At the r²SCAN level, AgAuF4 [I4/mcm, No. 140] shows a per-axis rms displacement of Ag atoms from equilibrium at 0 K of 0.046 Å, a per-axis rms displacement of Au atoms from equilibrium at 0 K of 0.035 Å and a per-axis rms displacement of F atoms from equilibrium at 0 K of 0.070 Å.
At the r²SCAN level, Ag2SO4 [I-42m, No. 121] shows a per-axis rms displacement of Ag atoms from equilibrium at 0 K of 0.051 Å, a per-axis rms displacement of S atoms from equilibrium at 0 K of 0.050 Å and a per-axis rms displacement of O atoms from equilibrium at 0 K of 0.076 Å.
According to r²SCAN, La3ZnAlS7 [P63, No. 173] has a per-axis rms displacement of La atoms from equilibrium at 0 K of 0.038 Å, a per-axis rms displacement of Zn atoms from equilibrium at 0 K of 0.049 Å, a per-axis rms displacement of Al atoms from equilibrium at 0 K of 0.051 Å and a per-axis rms displacement of S atoms from equilibrium at 0 K of 0.053 Å.
According to r2SCAN+rVV10, AgIn2SbTe2 [Cmc21] has a per-axis rms displacement of Ag atoms from equilibrium at 0 K of 0.053 Å, a per-axis rms displacement of In atoms from equilibrium at 0 K of 0.047 Å, a per-axis rms displacement of Sb atoms from equilibrium at 0 K of 0.044 Å and a per-axis rms displacement of Te atoms from equilibrium at 0 K of 0.043 Å.